GaAlB₂N₄ [P3m1] by HSE06@PBE => calculated band gap 1.32 eV